DFT results

Calculations on HT-TiPtGe (101) [Pnma, no. 62] with r²SCAN yield a work function of 4.24 eV. With the study of doping limits (r²SCAN, against HSE06's band edges), we obtain for AgMg2InSe4 [Cm, no. 8] a n-type doping limit below the conduction-band bottom of -0.14 eV and a p-type doping limit above the valence-band top of 0.33 eV. Calculations on Cd2ZnTe3 [Cc, no. 9] with DD-r²SCANH with spin-orbit coupling yield an excess of the least direct gap over the band gap by DD-r2SCANH of 0.00 eV. With r²SCAN, we obtain for the (210) surface of Gd2SiO5 [Pnma] an ionization potential of 6.35 eV. With DD-r²SCANH with spin-orbit coupling, we obtain for ZnAl2S4 [Fd-3m, no. 227] a computed band gap of 3.91 eV. In the lab, it shows a band gap of 3.42 eV (spinel). With r²SCAN, we obtain for Pr3TlN (110) [Pm-3m, no. 221] a surface energy of 1.09 J/m2. With r²SCAN, we obtain for Nb2Be3Si [Fmmm] a volume of 12.2 Å³/atom. With r²SCAN, we obtain for Sc5C [R-3m, no. 166] a shear modulus of 38 GPa and a Young's modulus of 96 GPa. With r²SCAN, we obtain for Hf6BeBi2 [P-62m, no. 189] a volume of 21.2 Å³/atom. Calculations on KRe2O4F7 [P2/c, no. 13] with r²SCAN+rVV10 yield a bulk modulus of 22 GPa. Calculations on Cu8In7AlSe8S8 (22-1) [C2, no. 5] with r²SCAN yield a surface energy of 0.47 J/m2. With r²SCAN+U, we obtain for elpasolite Rb2KFeF6 (remark: the magnetic order is undecided) a magnetic moment of 0.50 μB/atom. Calculations on La3YO [Pm-3m, no. 221] with r²SCAN+rVV10 yield a surface energy of the lowest termination of the easiest face of 1.06 J/m² and a work function of the lowest termination of the easiest face of 3.30 eV. With band alignment in G0W0 (on r²SCAN's bands), we obtain for α-ZnP2O6 (110) an electron affinity by G0W0 at the most stable face of 1.59 eV. Calculations on double perovskite La2MgSnO6 with r²SCAN+U, scaled to measurement yield an energy of Mn²⁺'s emission from r2SCAN+U of 1.76 eV. Calculations on Ba(SCN)2 [C2/c, no. 15] with r²SCAN yield a density of 2.75 g/cm³, an energy above competing phases of 135 meV/atom and a cohesive energy of 5.27 eV/atom. With r²SCAN, we obtain for Nb36Ga17GeC18 [P-6m2, no. 187] a bulk modulus of 189 GPa. With r²SCAN, we obtain for Zr6RhTe2 [P-62m, no. 189] a bulk modulus of 122 GPa. Calculations on the neutral nitrogen vacancy in TaNbN [P4/nmm, no. 129] (under nitrogen-rich conditions) with r²SCAN yield a formation energy of 2.62 eV. With r²SCAN+U, we obtain for Fe11Ga13O32 [P-1, no. 2] a density of 5.74 g/cm³ and an energy above competing phases of 16 meV/atom. With HSEsol, we obtain for Cu7MgIn8Te16 [I-4, no. 82] a computed band gap of 0.00 eV. With r²SCAN, we obtain for interstitial H in rock-salt CrN [Fm-3m] a binding energy of one added H atom of -2.17 eV, a volume that one added H atom takes up of 4.2 Å³ and a change of the cell's net moment with one H atom added of 0.10 μB. Calculations on CsTbZnSe3 [Cmcm, no. 63] with the study of doping limits (r²SCAN, against HSE06's band edges) yield a n-type doping limit below the conduction-band bottom of 0.56 eV, a p-type doping limit above the valence-band top of -0.20 eV and a higher doping limit of 0.56 eV. With r²SCAN, we obtain for Ca23GaSn4O32 (110) [Cm, no. 8] (remark: may be polar) a surface energy of 0.76 J/m2.